Computed values

formula & symmetry & theory & remark & net magnetic moment μ [μ_B/atom] \\
\hline
ordered SrMg$_{0.5}$Zn$_{0.5}$F$_{4}$ & Cm, no. 8 & r²SCAN+rVV10 & - & 0.0 \\
ThCu$_{2}$ & P6/mmm, no. 191 & r2SCAN & - & 0.0 \\
Pb$_{8}$Zn$_{3}$F$_{22}$ & Pc, no. 7 & r2SCAN & - & 0.0 \\
Ba$_{2}$La$_{4}$Rh$_{11}$ & P$\bar{3}$m1, no. 164 & PBE & - & 0.0 \\
EuSiF$_{6}$ & R$\bar{3}$m, no. 166 & r2SCAN & the magnetic order is undecided & 0.9 \\
Sc$_{2}$Rh$_{3}$Pb & P4/mmm, no. 123 & r²SCAN+rVV10 & - & 0.0 \\
aluminum oxyfluoride (AlOF) & Pmmn, no. 59 & r²SCAN+D4 & - & 0.0 \\
NaLiMoO$_{4}$ & Pnma, no. 62 & r2SCAN & - & 0.0 \\
NbIO$_{6}$ & P312, no. 149 & r²SCAN+D4 & - & 0.0 \\
Ca$_{3}$Y$_{8}$N$_{9}$H$_{2}$ & C2/m, no. 12 & r²SCAN+rVV10 & - & 0.0 \\
Yb$_{2}$Th$_{3}$ & P$\bar{3}$m1, no. 164 & r2SCAN & - & 0.0 \\
Cs6Al4O9 & R-3m & PBE & - & 0.0 \\